First-principles data

r²SCAN+rVV10 predicts that caesium orthovanadate (Imm2) has a density of 4.62 g/cm³, a formation energy ΔEcp relative to the most competing phases of 38 meV/atom and a cohesive energy of 4.71 eV/atom.

r²SCAN+rVV10 predicts that Cs2YInBr6 (P2_1/c) has a density of 4.05 g/cm³, a formation energy ΔEcp relative to the most competing phases of 26 meV/atom and a cohesive energy of 3.60 eV/atom.

vdW-DF-cx predicts that CaGe3HCl5 (P3m1) has a density of 2.83 g/cm³.

r2SCAN meta-GGA predicts that Pd4As (P-42_1c) has a density of 10.74 g/cm³, a formation energy ΔEcp relative to the most competing phases of 11 meV/atom, a cohesive energy of 4.15 eV/atom and a DOS at the Fermi level of 0.51 per eV per atom.

DFT (PBEsol) predicts that RaIr2Si2 (I4/mmm) has a density of 10.67 g/cm³ and a DOS at the Fermi level of 0.26 per eV per atom.

r2SCAN meta-GGA gives HfMn2B4 (Immm) a density of 8.53 g/cm³, a formation energy ΔEcp relative to the most competing phases of 97 meV/atom, a cohesive energy of 6.00 eV/atom and a DOS at the Fermi level of 0.27 per eV per atom.

optB86b-vdW predicts that PbGaCl3 (R3c) has a density of 4.56 g/cm³.

r2SCAN meta-GGA predicts that rubidium cyanate (P4/mmm) has a density of 2.79 g/cm³, a formation energy ΔEcp relative to the most competing phases of 25 meV/atom and a cohesive energy of 5.05 eV/atom.

r²SCAN+rVV10 gives LaPo (P-6m2) a density of 7.91 g/cm³, a formation energy ΔEcp relative to the most competing phases of 32 meV/atom, a cohesive energy of 4.79 eV/atom and a DOS at the Fermi level of 0.28 per eV per atom.

r2SCAN meta-GGA predicts that tetragonal strontium magnesium tungstate has a density of 6.44 g/cm³, a formation energy ΔEcp relative to the most competing phases of -55 meV/atom and a cohesive energy of 6.05 eV/atom.

r2SCAN meta-GGA predicts that BeHI (Pna2_1) has a density of 3.75 g/cm³, a formation energy ΔEcp relative to the most competing phases of 51 meV/atom and a cohesive energy of 2.80 eV/atom.

r²SCAN+rVV10 predicts that Y6B7F6 (Amm2) has a density of 4.76 g/cm³, a formation energy ΔEcp relative to the most competing phases of 39 meV/atom, a cohesive energy of 6.21 eV/atom and a DOS at the Fermi level of 0.22 per eV per atom.

r2SCAN meta-GGA gives ordered In0.5Ga0.5N (Pna2_1) a density of 6.63 g/cm³, a formation energy ΔEcp relative to the most competing phases of 16 meV/atom and a cohesive energy of 4.06 eV/atom.

r²SCAN+rVV10 gives ordered K0.25Li0.75NbO3 (R3) a density of 4.70 g/cm³, a formation energy ΔEcp relative to the most competing phases of 37 meV/atom and a cohesive energy of 6.15 eV/atom.

r²SCAN+D4 gives HfAsI (P2_1/m) (no spin) a density of 6.89 g/cm³.

r2SCAN meta-GGA gives HfRh2Zn (Fm-3m) a density of 12.37 g/cm³, a formation energy ΔEcp relative to the most competing phases of -88 meV/atom, a cohesive energy of 5.58 eV/atom and a DOS at the Fermi level of 0.15 per eV per atom.

r²SCAN+U gives 3R-silver iron oxide a density of 6.51 g/cm³ and a formation energy ΔEcp relative to the most competing phases of -30 meV/atom. Experimentally, it has a density of 6.39 g/cm³ (delafossite, single crystal, Berman balance in toluene).

r2SCAN meta-GGA predicts that LiMgPb (P-62m) has a density of 5.75 g/cm³, a formation energy ΔEcp relative to the most competing phases of 9 meV/atom, a cohesive energy of 2.31 eV/atom and a DOS at the Fermi level of 0.21 per eV per atom.

r2SCAN meta-GGA gives Cr3Si-type Mo3Al a density of 8.64 g/cm³, a formation energy ΔEcp relative to the most competing phases of -128 meV/atom, a cohesive energy of 5.38 eV/atom and a DOS at the Fermi level of 0.43 per eV per atom. In the lab, it shows a density of 8.2 g/cm³.

r2SCAN meta-GGA gives auricupride (Cu3Au) a density of 12.36 g/cm³, a formation energy ΔEcp relative to the most competing phases of -10 meV/atom, a cohesive energy of 3.82 eV/atom and a DOS at the Fermi level of 0.26 per eV per atom.

r2SCAN meta-GGA gives CsSb2F7 (Fmm2) a density of 4.26 g/cm³, a formation energy ΔEcp relative to the most competing phases of 50 meV/atom and a cohesive energy of 3.80 eV/atom.

r2SCAN meta-GGA gives Ti2AlO (P6_3/mmc) a density of 4.50 g/cm³, a formation energy ΔEcp relative to the most competing phases of 64 meV/atom, a cohesive energy of 5.55 eV/atom and a DOS at the Fermi level of 0.60 per eV per atom.

r²SCAN+rVV10 gives Ti2Au3Cd2 (I4/mmm) a density of 12.21 g/cm³, a formation energy ΔEcp relative to the most competing phases of 28 meV/atom, a cohesive energy of 3.75 eV/atom and a DOS at the Fermi level of 0.39 per eV per atom.

r²SCAN+rVV10 predicts that Ga2OF2 (C2/c) has a density of 4.19 g/cm³, a formation energy ΔEcp relative to the most competing phases of 165 meV/atom and a cohesive energy of 4.26 eV/atom.